Computed values

I4/mmm Na4OI2(001) covered by P31c Si3N4(10-10) was studied in r²SCAN+rVV10 with HSE06 band edges, where its valence band offset ΔEv (positive if lower in Na4OI2) equals -0.29 eV and its conduction band offset ΔEc (positive if lower in Na4OI2) equals 2.13 eV. Within r²SCAN+rVV10 with HSE06 band edges, Fm-3m HoN(100) covered by P-4m2 Ga2AsP(001) [zincblende (100)] (remark: 4f levels left out) is found to have a valence band offset ΔEv (positive if lower in HoN) of 0.73 eV and a conduction band offset ΔEc (positive if lower in HoN) of 1.66 eV. Within r²SCAN+rVV10 with HSE06 band edges, P63/mmc MoSe2(0001) covered by Pnnm RuSb2(010) is found to have a valence band offset ΔEv (positive if lower in MoSe2) of -0.03 eV and a conduction band offset ΔEc (positive if lower in MoSe2) of -0.91 eV. Within r²SCAN+rVV10 with HSE06 band edges, F-43m CdSe(110) on P2/c InTaO4(110) is found to have a valence band offset ΔEv (positive if lower in InTaO4) of 1.96 eV and a conduction band offset ΔEc (positive if lower in InTaO4) of -2.01 eV.